Calculations on the neutral copper interstitial in ordered CdS$_{0.5}$Te$_{0.5}$ in Pmn2$_1$, no. 31 (vs. pure elements, 32 atoms/cell) with optB88-vdW (remark: doubtful: it includes the strain energy of another functional's geometry) yield a formation enthalpy of 1.82 eV. With OFR2, we obtain for a neutral carbon vacancy (site 4 of 5) in C$_5$SiTa$_4$Zr$_2$ in Pm, no. 6 (vs. pure elements, 24 atoms/cell) (remark: doubtful: it includes the strain energy of another functional's geometry) a formation enthalpy of 1.78 eV. Calculations on a neutral sulfur vacancy in baryte (barium sulfate) (vs. pure elements, 48 atoms/cell) with optB88-vdW (remark: doubtful: it includes the strain energy of another functional's geometry) yield a formation enthalpy of 11.76 eV. With optB88-vdW, we obtain for the neutral nitrogen interstitial in AsTe$_3$Y$_4$ in Cmmm, no. 65 (vs. pure elements, 32 atoms/cell) (remark: doubtful: it includes the strain energy of another functional's geometry) a formation enthalpy of -1.46 eV. Calculations on a neutral silver interstitial in cubic cesium silver iron chloride (vs. pure elements, 40 atoms/cell) with r²SCAN (remark: not the ground state) yield a formation enthalpy of 1.07 eV. With BLYP, we obtain for a neutral chlorine antisite on the osmium site in Cl$_6$OsTl in R-3m, no. 166 (vs. pure elements, 32 atoms/cell) (remark: doubtful: it includes the strain energy of another functional's geometry) a formation enthalpy of 6.12 eV. With LDA, we obtain for a neutral chlorine vacancy (site 1 of 2) in Cl$_6$KNa$_2$Y in R3, no. 146 (vs. pure elements, 30 atoms/cell) (remark: doubtful: it includes the strain energy of another functional's geometry) a formation enthalpy of 4.82 eV. Calculations on a neutral Sb-on-As antisite (next to 3 Ga and 1 In) in InGa3As3Sb in Pm (32-atom cell, from the pure elements) with MS1 (remark: doubtful: it includes the strain energy of another functional's geometry) yield a formation enthalpy of 0.39 eV. Calculations on a neutral gallium antisite on the gold site (site 2 of 3) in Au$_4$Ga$_3$La$_2$Sb in P-4m2, no. 115 (vs. pure elements, 30 atoms/cell) with HSE06 (remark: doubtful: it includes the strain energy of another functional's geometry) yield a formation enthalpy of -0.01 eV. Calculations on a neutral zinc vacancy in As$_2$Ba$_2$MnO$_2$Zn$_2$ in I4/mmm, no. 139 (vs. pure elements, 36 atoms/cell) with LDA (remark: doubtful: it includes the strain energy of another functional's geometry) yield a formation enthalpy of 0.35 eV. With MS0, we obtain for a neutral aluminum antisite on the platinum site (site 2 of 3) in Al$_3$CuPt$_4$Sr$_2$ in P-4m2, no. 115 (vs. pure elements, 30 atoms/cell) (remark: doubtful: it includes the strain energy of another functional's geometry) a formation enthalpy of 1.67 eV. Calculations on a neutral nitrogen interstitial in In$_2$NTi$_2$ in R-3m, no. 166 (vs. pure elements, 35 atoms/cell) with r²SCAN yield a formation enthalpy of 0.15 eV.